| Formula | Symmetry | System | Theory | Computed energy band gap [eV] |
|---|---|---|---|---|
| HfTiSi | Cmcm | (001) surface, 8.6 Å film | DFT-PBE | 0.00 |